Computed values

3C-SiC in F$\bar{4}$3m, cubic, silicon vacancy defect paired with the hydrogen interstitial (Vac$_\text{Si}$–H$_\text{i}$), 3C polytype, charge -1, spin 1, about C3v symmetry, nucleus: C with 4 Si at 1.87 to 1.91 Å, 2.97 Å from the atom with the most spin, mean of 3 alike / DD-PBE0 on HSE06 geometries / isotropic ¹³C hyperfine coupling a: 5.10 MHz / axial ¹³C hyperfine coupling b (A∥ = a + 2b): 1.43 MHz / net spin on the atom (in its Voronoi cell): 0.025 electrons
diamond (C), substitutional magnesium dopant (MgC), charge -1, spin 1/2, about C3v symmetry, nucleus: C with 4 C at 1.52 to 1.55 Å, 2.29 Å from the atom with the most spin, mean of 3 alike / PBEsol on HSE06 geometries (remark: not a gapped ground state in this method) / isotropic ¹³C hyperfine coupling a: 20.6 MHz / axial ¹³C hyperfine coupling b (A∥ = a + 2b): 3.52 MHz / net spin on the atom (in its Voronoi cell): 0.027 electrons
beta-Si$_3$N$_4$, carbon interstitial (C$_\text{i}$), charge 0, spin 1, about Cs symmetry, nucleus: C with 1 N at 1.40 Å and 3 Si at 1.86 Å, part of the defect, 1.4 Å from the atom with the most spin / DD-PBE0 on HSE06 geometries / isotropic ¹³C hyperfine coupling a: -20.0 MHz / axial ¹³C hyperfine coupling b (A∥ = a + 2b): -0.52 MHz / net spin on the atom (in its Voronoi cell): 0.112 electrons